Within DFT (r2SCAN), MnFe2 (Cmcm) is found to have a DOS at the Fermi level of 0.61 per eV per atom.

Ag4Au2Ga (Cmmm) was studied in DFT (r2SCAN), where its DOS at the Fermi level equals 0.27 per eV per atom.

AsPt8Zn2 (P4/mmm) was studied in DFT (r2SCAN), where its DOS at the Fermi level equals 0.76 per eV per atom.

Within DFT (r2SCAN), CrPtRh4 (Pmmm) is found to have a DOS at the Fermi level of 1.16 per eV per atom.

AsCaZr (I4/mmm) was studied in DFT (r2SCAN), where its DOS at the Fermi level equals 0.67 per eV per atom.

Ga3Ni2Sc2 (C2/m) was studied in DFT (r2SCAN), where its DOS at the Fermi level equals 0.72 per eV per atom.

Ag3CaY (Cmcm) was studied in DFT (r2SCAN), where its DOS at the Fermi level equals 0.65 per eV per atom.

Nb4Rh5Zn (P4/mmm) was studied in DFT (r2SCAN), where its DOS at the Fermi level equals 0.76 per eV per atom.

Within DFT (r2SCAN), ScZn2Zr (Cmcm) is found to have a DOS at the Fermi level of 0.63 per eV per atom.

Within DFT (r2SCAN), As12Ni16Tm5Zr3 (P-62m) is found to have a DOS at the Fermi level of 0.49 per eV per atom.

Within r²SCAN+rVV10, Y2SbP (R-3m) is found to have a DOS at the Fermi level of 0.13 per eV per atom.

Within DFT (r2SCAN), CuPd5Y2 (Pbam) is found to have a DOS at the Fermi level of 0.17 per eV per atom.

Within DFT (r2SCAN), PPdSr (P63/mmc) is found to have a DOS at the Fermi level of 0.46 per eV per atom.

Within DFT (r2SCAN), AsEuLiS3 (P21/c) is found to have a DOS at the Fermi level of 0.18 per eV per atom.

Within DFT (r2SCAN), In3Sr2Zn (Pmm2) is found to have a DOS at the Fermi level of 0.38 per eV per atom.

Within DFT (r2SCAN), Al6Ni6Sc (Immm) is found to have a DOS at the Fermi level of 0.54 per eV per atom.